First-principles data

* F18 Fe5 Na3 Ni1 (space group P321, trigonal): r2SCAN+U density 3.69 g/cc, signed distance to the hull of all other phases (positive above) 9 meV atom⁻¹